1. Nb<sub>2</sub>HfN<sub>3</sub> in I4/mmm, tetragonal: DFT (PBE) density of electronic states g(E) within roughly 0.2 eV on either side of the Fermi level 0.410 states/eV per atom
2. Ti<sub>3</sub>C<sub>2</sub> MXene in P6<sub>3</sub>/mmc, hexagonal: DFT (PBE) (remark: doubtful) density of electronic states g(E) within roughly 0.2 eV on either side of the Fermi level 0.291 states/eV per atom
3. NiGe in Pm-3m: SCAN density of electronic states g(E) within roughly 0.2 eV on either side of the Fermi level 0.430 states/eV per atom, average Fermi velocity 7.259 10⁵ m/s
4. Ag<sub>6</sub>AuPd in P4/mmm, tetragonal: LAK density of electronic states g(E) within roughly 0.2 eV on either side of the Fermi level 0.231 states/eV per atom
5. In<sub>2</sub>PSb in R3m, rhombohedral: DFT (PBE) (remark: doubtful) density of electronic states g(E) within roughly 0.2 eV on either side of the Fermi level 0.042 states/eV per atom
6. WPI, sheet: DFT (r2SCAN) (remark: doubtful) density of electronic states g(E) within roughly 0.2 eV on either side of the Fermi level 0.478 states/eV per atom
7. Al<sub>2</sub>NiAg in P-6m2, hexagonal: DFT-LDA (remark: doubtful) density of electronic states g(E) within roughly 0.2 eV on either side of the Fermi level 0.338 states/eV per atom
8. Sr2ZrRuO6 in C2/m, +3% uniaxial strain along [100]: DFT (PBEsol) density of electronic states g(E) within roughly 0.2 eV on either side of the Fermi level 0.279 states/eV per atom, degree of spin polarisation around E<sub>F</sub> -95.12 %, largest local magnetic moment (spin contribution) 1.340 μB
9. Lu<sub>8</sub>Te in P-62m, hexagonal: DFT (PBE) density of electronic states g(E) within roughly 0.2 eV on either side of the Fermi level 1.007 states/eV per atom
10. NiIrSi<sub>2</sub> in Pmn2<sub>1</sub>, orthorhombic: DFT (r2SCAN) density of electronic states g(E) within roughly 0.2 eV on either side of the Fermi level 0.151 states/eV per atom
11. Fe3Co3Ni2 in Pmmm, at 6 GPa: DFT (PBEsol) density of electronic states g(E) within roughly 0.2 eV on either side of the Fermi level 1.016 states/eV per atom, degree of spin polarisation around E<sub>F</sub> -33.09 %, largest local magnetic moment (spin contribution) 2.486 μB
12. SiGe in P6<sub>3</sub>/mmc, hexagonal: DFT (r2SCAN) density of electronic states g(E) within roughly 0.2 eV on either side of the Fermi level 0.340 states/eV per atom
13. MoPdGe in P-62m: DFT (PBEsol) density of electronic states g(E) within roughly 0.2 eV on either side of the Fermi level 0.873 states/eV per atom
14. Al<sub>2</sub>PtIr in P4/mmm, tetragonal, biaxially strained by +3% in the (001) plane: DFT (PBEsol) density of electronic states g(E) within roughly 0.2 eV on either side of the Fermi level 0.295 states/eV per atom
15. BaCaNb2O6 in P4/mmm: DFT (PBE) density of electronic states g(E) within roughly 0.2 eV on either side of the Fermi level 0.235 states/eV per atom
16. MoPtTe<sub>4</sub> in P-6m2, hexagonal, biaxially strained by +1% in the (0001) plane: DFT-LDA density of electronic states g(E) within roughly 0.2 eV on either side of the Fermi level 0.499 states/eV per atom